DFT results

intermetallic V3Ni2 (I4/mmm), (110) face, t_film = 5.3 Å; GGA-PBEsol; DOS near E_F (about ±0.2 eV) 1.321 states/eV per atom
intermetallic BaSrPdGa (R3m), (11-20) face, t_film = 8.9 Å; rev-vdW-DF2; DOS near E_F (about ±0.2 eV) 0.888 states/eV per atom
nickel antimonide (Ni8Sb) (I4/mmm), (001) face, t_film = 7.2 Å; HSE06 hybrid DFT (remark: doubtful: the cells may be in different spin or electronic states, so their differences needn't come from the stated change); DOS near E_F (about ±0.2 eV) 0.180 states/eV per atom; DOS spin polarization near E_F -0.90 %; largest atomic spin magnetic moment 0.987 Bohr magnetons
V3SiC (Cmcm), (110) face, t_film = 5.8 Å; HSE06 hybrid DFT; DOS near E_F (about ±0.2 eV) 0.510 states/eV per atom
Hf3ZrCN2 (R3m), (11-20) face, t_film = 8.0 Å; HSE06 hybrid DFT; DOS near E_F (about ±0.2 eV) 0.349 states/eV per atom
Mg3MoN3 (Cmcm), (001) surface, 8.9 Å film; HSE06 hybrid DFT; DOS near E_F (about ±0.2 eV) 0.174 states/eV per atom
intermetallic AgZn4 (C2/m), (110) face, t_film = 10.5 Å; DFT-LDA; DOS near E_F (about ±0.2 eV) 0.288 states/eV per atom
intermetallic V5GaAl2, (100) slab, thickness ≈ 9 Å, indexed as {110} in the underlying tetragonal cell; GGA-PBEsol; DOS near E_F (about ±0.2 eV) 0.886 states/eV per atom
MnNiSTe (R3m); r2SCAN meta-GGA; DOS near E_F (about ±0.2 eV) 0.438 states/eV per atom; avg. Fermi velocity v_F 4.218 10⁵ m/s; DOS spin polarization near E_F 32.83 %; largest atomic spin magnetic moment 4.099 Bohr magnetons
Sr2AgGe2 (C2/m), (010) surface, 9.3 Å film; HISS; DOS near E_F (about ±0.2 eV) 0.427 states/eV per atom
intermetallic Rh5AgIn4 (P4/mmm); r2SCAN meta-GGA; DOS near E_F (about ±0.2 eV) 0.343 states/eV per atom
scandium tin telluride (Sc5SnTe5) (C2/m), (100) face, t_film = 12.2 Å; GGA-PBEsol; DOS near E_F (about ±0.2 eV) 0.362 states/eV per atom